| Formula | Case | Functional | Remark | Result |
|---|---|---|---|---|
| reaction BH3* + F* → BH2* + HF* on Mo(110) precovered with 10.7 F per nm² | 1.12 nm² cell | harmonic transition-state theory on r²SCAN+rVV10//rev-vdW-DF2 | the same calculation in rev-vdW-DF2 missed its lab check on clean surfaces' barriers; the layer rearranges into a higher form than its reference, and a lower one may exist; an adsorbed state may be short-lived; the layer has a lower arrangement that the search missed | log10 of the backward rate constant in s⁻¹ (300 °C, per site at unit coverages) 6.7 |
| SiCl2* dissociation into SiCl* + Cl* on ScSi(010) (Sc/Si termination, c < a < b setting) | - | harmonic transition-state theory on r²SCAN+rVV10//rev-vdW-DF2 | the same calculation in rev-vdW-DF2 missed its lab check on barriers; the program warned about an electronic state; a bond is so stretched that an adsorbate may be little more than its pieces; the barrier may be far too high, as the path may not begin at the reactant's lowest pose; only an estimate, as no saddle converged | log10 of the backward rate constant in s⁻¹ (300 °C, per site at unit coverages) -4.3 |
| CH3NH2* → CH2NH2* + H* on the Al-terminated Al3Ta(110) surface | - | harmonic transition-state theory on r²SCAN+rVV10//rev-vdW-DF2 | the same calculation in rev-vdW-DF2 missed its lab check on barriers; a lower minimum than the products' lies just after the saddle | log10 of the backward rate constant in s⁻¹ (300 °C, per site at unit coverages) 3.0 |
| the reaction Co(acac)3* + H* → Co(acac)2* + Hacac* on Al/Co-terminated CoAl(110) | Hacac: acetylacetone (enol), acac: acetylacetonate | harmonic transition-state theory on RPBE//rev-vdW-DF2 | DFT didn't follow the whole path | log10 of the backward rate constant in s⁻¹ (300 °C, per site at unit coverages) 5.6 |
| elementary step Si(CH3)3(OC(CH3)(CHC(CH3)(O)))* → Si(CH3)3* + acac* over Ir(111) | acac: acetylacetonate | harmonic transition-state theory on RPBE//rev-vdW-DF2 | - | log10 of the backward rate constant in s⁻¹ (300 °C, per site at unit coverages) -0.7; log10 of the reaction probability per collision from the gas (300 °C) -23.0 |
| reaction Ti(CH3CH(CH3)O)2* → Ti(CH3CH(CH3)O)* + CH3CH(CH3)O* on Si-terminated C49-TiSi2(021) (axes a < c < b) | - | harmonic transition-state theory on RPBE//rev-vdW-DF2 | - | log10 of the backward rate constant in s⁻¹ (300 °C, per site at unit coverages) 8.2 |
| SiCl2I2* → SiCl2I* + I* on the Si-terminated NiSi2(111) surface | - | harmonic transition-state theory on RPBE//rev-vdW-DF2 | - | log10 of the backward rate constant in s⁻¹ (300 °C, per site at unit coverages) -2.0; log10 of the reaction probability per collision from the gas (300 °C) -13.0 |
| surface step CH3C* ⟶ CH3* + C* on the silicon-terminated (112) facet of tetragonal MoSi2 | - | harmonic transition-state theory on optB88-vdW//rev-vdW-DF2 | the same calculation in rev-vdW-DF2 missed its lab check on barriers; the surface itself rearranges | log10 of the backward rate constant in s⁻¹ (300 °C, per site at unit coverages) -3.7 |